Simulation summary

Ti4C2GeAl [P-6m2]
functional: DFT (LDA)
remark: doubtful: it includes the strain energy of another functional's geometry
E_form: -0.84 eV per atom

AuZn2Al intermetallic [I-4m2]
functional: r2SCAN+SOC
E_form: -0.12 eV per atom

SrMg6Y intermetallic [P4/mmm]
functional: PET-MAD-S 1.6 (machine-learned potential)
E_form: -0.01 eV per atom

InSn3 intermetallic [I4/mmm]
functional: rev-vdW-DF2
E_form: -0.01 eV per atom

YRu intermetallic [P6_3/mmc]
functional: DFT-HSE06
E_form: -0.37 eV per atom

Au2AgGa2 intermetallic [P-3m1]
functional: r2SCAN-L
E_form: -0.12 eV per atom

scandium(III) selenide [P2_1/m]
functional: LAK
E_form: -1.84 eV per atom

Cd2SnSe2S2 [Fmm2]
functional: DFT (LDA)
E_form: -0.49 eV per atom